At the TASK level, In on Al's site near the interface of Al2O3 on As-terminated In0.5Ga0.5As(001) (a-Al2O3 region, 5.1 Å from interface 1 (top face of As-terminated In0.5Ga0.5As(001) facing Al2O3), 5-fold coordinated to O) (remark: one site in one model; shallow levels aren't counted; includes a wider rearrangement of the stack) shows an energetically favoured charge state with EF at the top of the In0.5Ga0.5As valence band of 0.00 e and a thermodynamically stable charge state at EF = E_CBM in In0.5Ga0.5As of -2 e.
According to hybrid DFT (HSE06), P on In's site near the interface of pseudomorphic In0.5Ga0.5As on InP(001) (3.8 Å into the InP from interface 1, at a site bonded to 4 P) (remark: one site in one model; shallow levels aren't counted) has an energetically favoured charge state with EF at the top of the In0.5Ga0.5As valence band of 2 e and a thermodynamically stable charge state at EF = E_CBM in In0.5Ga0.5As of 1 e.